Computed values

Compound & Space group & Theory & Bulk modulus [GPa] \\
\hline
Sn3Pb5 & P-43m & HSE & 33 \\